Computed values

Formula, Symmetry, System, Theory, Remark, Result
SiH4* + F* → SiH3* + HF* on Si-terminated C54-TiSi2(111), -, -, rev-vdW-DF2, "the barrier may be far too high, as the path may not begin at the reactant's lowest pose", Si-H distance in the transition state (breaking bond) 1.83 Å; H-F distance in the transition state (forming bond) 1.30 Å; magnitude of the transition state's imaginary frequency (rigid slab) 1126 cm-1; net Bader charge on the adsorbate in the transition state -0.68 e; zero-point correction to the forward barrier -0.10 eV
Si at the Σ5 (001) twist boundary in face-centred cubic Ir, -, one solute atom per 0.74 nm², DFT (PBEsol), the same calculation in r2SCAN missed its lab check, segregation energy from a substitutional site in bulk Ir (negative if bound) (most stable site) -0.77 eV
"Si(100)-(2×1), with one OH and one H on each dimer, and every OH on the same side of the row", -, "etch step (*Si)2(*SiH)Si(OH) + HCl(g) → (*Si)(*SiH)SiCl(OH) + *SiH (HCl breaking the Si-Si back bond), 1.18 nm² cell", RPBE//r²SCAN+rVV10, r2SCAN+rVV10 missed its lab check on barriers; a lower path may exist, activation barrier (from the adsorbed state) 2.38 eV; transition-state energy (relative to the separated reactants) 2.31 eV; reverse barrier 2.16 eV
monoclinic ZrO2, "P21/c, #14", "S atom occupying an O lattice site (S_{O}), on the O site with 3 Zr neighbours at a mean 2.09 Å, net spin 0 μB at charge +4 and 1 μB at charge +3", HISS + one-dimensional multiphonon theory with HSE06 coupling, "it has rearranged away from the named sites; one charge is never the lowest (negative U); a lower electronic state was found; one vibration describes it poorly; other routes probably dominate; depends on where the coupling is taken; such values missed their lab check badly, and real capture can be far faster", direct multiphonon capture cross-section at 300 K (electron capture at charge +4) 3.8e-18 cm²
reaction Sc(C2H4)Cp2* → ScCp2* + C2H4* on Al/Sc-terminated Al3Sc(111), -, -, harmonic transition-state theory on RPBE//rev-vdW-DF2, an earlier saddle may be higher; no saddle was found on the path, "log10 of the forward rate constant in s⁻¹ (200 °C) 5.3; log10 of the forward rate constant in s⁻¹ (300 °C) 6.7; log10 of the forward rate constant in s⁻¹ (400 °C) 7.6; log10 of the backward rate constant in s⁻¹ (300 °C, per site at unit coverages) 9.1"
rock salt TiC, "Fm-3m, #225", Fe atom occupying a Ti lattice site (Fe_{Ti}), DFT (PBEsol), not checked against measurements, isotropic principal value of the elastic dipole (positive if it expands the crystal) -6.2 eV
amorphous InGaZnO4 with a low mass density of 5.24 g cm⁻³, -, "Zn atom (bonded to 4 O; 2.61 Å from the defect) at an O vacancy (charge 0; the missing O was bonded to 1 In, 1 Ga and 1 Zn; nearest metals Zn at 1.6 Å, Ga at 1.8 Å, In at 2.5 Å, Zn at 2.6 Å and In at 3.1 Å)", r2SCAN meta-GGA, not checked against measurements; a learned potential made the glass; with the core hole its sign may differ, initial-state Zn 1s binding-energy shift (relative to its element's mean in the defect-free film) -0.48 eV; initial-state Zn 1s binding-energy shift (relative to the same atom without the defect) -0.53 eV
amorphous In-Ga-Zn oxide (In:Ga:Zn = 1:1:2), -, "O atom (bonded to 3 In and 1 Zn; 2.57 Å from the defect) at interstitial H (charge -1; as H on metal; nearest metals In at 1.8 Å, In at 1.9 Å, Zn at 2.2 Å, Zn at 2.9 Å and Zn at 3.2 Å)", r2SCAN meta-GGA, "not checked against measurements; a learned potential made the glass; usually not the lowest form at this charge; includes a lasting rearrangement of the glass; without the cell's charged background, about 0.2 eV higher per unit of positive charge; with the core hole its sign may differ", initial-state O 1s binding-energy shift (relative to its element's mean in the defect-free film) 0.08 eV; initial-state O 1s binding-energy shift (relative to the same atom without the defect) -0.04 eV
OH-terminated 4H-SiC(0001) (one OH per surface Si atom), -, "C atom (in C5H9N2, which has no bond to the surface; bonded to H, C and N; one of 2 alike) of reacted 1,3-dimethylimidazol-2-ylidene (turned into C5H9N2 (with H from the slab, with no bond to the surface)), coverage 1.02 per nm²", PBEsol ΔSCF on r²SCAN+rVV10 geometries, an idealized termination; other products may be lower, "core-level C 1s binding energy (from the vacuum level of the adsorbate-free surface, calibrated to one measured line) 292.43 eV; core-level C 1s binding-energy shift (relative to the substrate's own line) 4.56 eV"
wurtzite AlN, P63mc, "B on N's site, charge +4, B relaxed off the site, like an interstitial beside a vacancy, no free-carrier scattering, 1e20 defects/cm³", HSE06 (partly with r²SCAN force constants) + T-matrix and Boltzmann transport, the same calculation in r2SCAN missed its lab check on dopants that give free carriers; the defect's scattering is probably a little low, lattice thermal conductivity at 300 K (perpendicular to c) 125 W/(m K); lattice thermal conductivity at 300 K (along c) 111 W/(m K)
Hf0.5Zr0.5O2/SiO2 on Si(001), -, Hf atom (bonded to 6 O at 2.00 to 2.13 Å; 3.8 Å into the amorphous Hf0.5Zr0.5O2 from the SiO2/Hf0.5Zr0.5O2 interface nearest the channel's lower face) in a stack, r²SCAN ΔSCF on HSE06 geometries, atoms' shifts narrowly missed their lab check; one small model of the interface; a final state kept from drawing electrons into an empty level; the frozen core made Hf's shifts 21% too large in test molecules, core-level Hf 4f binding-energy shift (relative to the mean line inside the amorphous Hf0.5Zr0.5O2) -0.32 eV
InAs, -, "B atom occupying an In lattice site (B_{In}), with the pure elements as reservoirs", rev-vdW-DF2 with HSE06 band edges, not checked against measurements, formation energy with Fermi level in mid gap 1.45 eV; most stable charge with Fermi level in mid gap 0.00 e